Computed values

Q: What does DFT (PBEsol) give for NdCN2F (Cmcm)?
A: The ΔE_f is -1.65 eV atom⁻¹.

Task: estimate the r2SCAN+D3(BJ) result for RhCu2I6 (R-3).
Answer: ΔE_f -0.44 eV atom⁻¹

Task: estimate the PET-OMat-S (machine-learned potential) result for ordered NbPtSe2.5Te1.5 (Pm) (remark: doubtful: it includes the strain energy of another functional's geometry).
Answer: ΔE_f -0.47 eV atom⁻¹

Q: What does RPA@r2SCAN give for CoOsCaC2 (I-4m2)?
A: The ΔE_f is 0.20 eV atom⁻¹.

Task: estimate the r2SCAN meta-GGA result for Y2S2Se (C2).
Answer: ΔE_f -2.34 eV atom⁻¹

Task: estimate the PET-OMAD-S (machine-learned potential) result for WSiC2 (P63mc).
Answer: ΔE_f 0.31 eV atom⁻¹

Q: What does DFT (PBEsol) give for VMnLi4P3O12 (P1)?
A: The ΔE_f is -2.26 eV atom⁻¹.

Q: What does TM give for MnB4 (Immm) (remark: doubtful: it includes the strain energy of another functional's geometry)?
A: The ΔE_f is -0.31 eV atom⁻¹.

Q: What does MS-PBEl give for Fe5Ge2 (C2/m) (FM ordering) (remark: doubtful: it includes the strain energy of another functional's geometry)?
A: The ΔE_f is -0.11 eV atom⁻¹.

Task: estimate the r2SCAN meta-GGA result for Ti2VIr2CoAl2 (I-4).
Answer: ΔE_f -0.80 eV atom⁻¹

Q: What does r2SCAN meta-GGA give for ordered Sr0.5Ca0.5PbSe2 (Imma)?
A: The ΔE_f is -1.49 eV atom⁻¹.

Q: What does optB88-vdW give for ordered Rb1.5Cs0.5AgBi (Pm)?
A: The ΔE_f is -0.44 eV atom⁻¹.

Task: estimate the PET-OMat-S (machine-learned potential) result for SnVNb2Se8 (P3m1) (remark: doubtful: it includes the strain energy of another functional's geometry).
Answer: ΔE_f -0.60 eV atom⁻¹

Q: What does DFT (PBEsol) give for In2GeS (Pmn21)?
A: The ΔE_f is -0.23 eV atom⁻¹.

Q: What does DFT (PBEsol) give for Zr6Y2SO (Fm-3m)?
A: The ΔE_f is -0.91 eV atom⁻¹.

Task: estimate the r2SCAN+rVV10 result for Cr4Mo2V3 (P-3m1) (remark: doubtful: it includes the strain energy of another functional's geometry).
Answer: ΔE_f 0.05 eV atom⁻¹

Q: What does rVV10 give for ordered Ta0.5Nb0.5Te2 (R3m)?
A: The ΔE_f is -0.30 eV atom⁻¹.

Task: estimate the PET-MAD-S 1.6 (machine-learned potential) result for PbHgLa (P63mc) (remark: doubtful: it relaxed to a cell whose proportions differ from the given one's by over 8%).
Answer: ΔE_f -0.57 eV atom⁻¹

Task: estimate the rMS-RPBEl result for AuPt3Hf4 (Pm).
Answer: ΔE_f -1.04 eV atom⁻¹

Q: What does PET-OMat-S (machine-learned potential) give for Y2S2Te (Immm)?
A: The ΔE_f is -1.90 eV atom⁻¹.

Task: estimate the r2SCAN+rVV10 result for VReS2Se2 (P-6m2) (remark: doubtful: it includes the strain energy of another functional's geometry).
Answer: ΔE_f -0.63 eV atom⁻¹

Task: estimate the AM05 result for Au5PtCoFe (Pmm2) (remark: doubtful: it includes the strain energy of another functional's geometry).
Answer: ΔE_f 0.12 eV atom⁻¹

Q: What does DFT (PBEsol) give for InGa3Al2As2Sb4 (P1) (P1 order with 36% unlike pairs)?
A: The ΔE_f is -0.16 eV atom⁻¹.

Task: estimate the RPA@r2SCAN result for ordered In0.5Al0.5P0.5Sb0.5 (P3m1).
Answer: ΔE_f -0.28 eV atom⁻¹

Task: estimate the r2SCAN meta-GGA result for ordered AgInS1.5Te0.25Se0.25 (P1).
Answer: ΔE_f -0.54 eV atom⁻¹

Task: estimate the WC result for ordered PbHf0.5Zr0.5F6 (C222) (remark: doubtful: it includes the strain energy of another functional's geometry).
Answer: ΔE_f -3.28 eV atom⁻¹

Q: What does SevenNet-l3i5 (machine-learned potential) give for Al2ZnCu3 (Imma) (remark: doubtful: it relaxed to a cell whose proportions differ from the given one's by over 8%)?
A: The ΔE_f is -0.18 eV atom⁻¹.

Task: estimate the HSE06 hybrid DFT result for SnSe (Imm2) (remark: doubtful: it includes the strain energy of another functional's geometry).
Answer: ΔE_f -0.40 eV atom⁻¹
Measurements on SnSe (Pnma) find a formation enthalpy of -88.7 kJ/mol, or -0.45966 eV/atom.

Task: estimate the MS0 result for MnRhSr2N (P4/mmm).
Answer: ΔE_f -0.10 eV atom⁻¹

Task: estimate the optPBE-vdW result for ordered ZnS0.2Te0.8 (I-4).
Answer: ΔE_f -0.54 eV atom⁻¹

Q: What does RPA@r2SCAN give for WTiNa2N4 (I-4)?
A: The ΔE_f is -0.75 eV atom⁻¹.

Q: What does PET-OMAD-S (machine-learned potential) give for Ti2InN (R3m)?
A: The ΔE_f is -1.22 eV atom⁻¹.